Simulation summary

a shorted capacitor of polar (Pca21) Hf0.5Zr0.5O2 (001) between Ti-ended TiN(111) electrodes, 8 cation planes thick, ordered alloy, rock-salt TiN strained to fit the film, abrupt single-domain model, polarization counted from cubic fluorite, with Pt in place of the metal of the electrode's first plane at its top interface, polarized toward the top interface by TASK on r²SCAN+rVV10 geometries (remark: not checked against measurements; an electrode reconstructed; the reference film became distorted at an interface) => ΔΦB,n,top relative to the unmodified interface 2.79 eV